First-principles data

r²SCAN gives InIr3S6 in #7 a magnetic moment of 0.0 μB/atom. r²SCAN predicts that Bi2O3 in #62 has a magnetic moment of 0.0 μB/atom. r²SCAN predicts that LuMg2TaN4 in #13 has a magnetic moment of 0.0 μB/atom. r²SCAN predicts that Tl4Cu2Fe4O9 in #2 has a magnetic moment of 0.0 μB/atom. r2SCAN+rVV10 predicts that SbBr3 in P212121 has a magnetic moment of 0.0 μB/atom. r²SCAN gives SbTeO5F in #74 a magnetic moment of 0.0 μB/atom. r²SCAN predicts that inverse Heusler Mn2CoSi has a magnetic moment of 0.8 μB/atom. r2SCAN+rVV10 gives BaCO3 in #160 a magnetic moment of 0.0 μB/atom. PBE0 predicts that Rb2HgZnF6 in #225 has a magnetic moment of 0.0 μB/atom. optB86b-vdW gives P2S2I4 in #12 a magnetic moment of 0.0 μB/atom. r2SCAN+D4 predicts that C4H8S2Br2 in #5 has a magnetic moment of 0.0 μB/atom. r²SCAN gives Ni2SiP3 in #4 a magnetic moment of 0.0 μB/atom. r2SCAN+rVV10 gives AuInTe2 in #121 a magnetic moment of 0.0 μB/atom. r²SCAN gives TlBiF6 in Amm2 a magnetic moment of 0.0 μB/atom. r²SCAN gives CaMg3CdTe5 in #160 a magnetic moment of 0.0 μB/atom. r²SCAN gives MgMnF6 in R-3 (remark: the magnetic order is undecided) a magnetic moment of 0.4 μB/atom.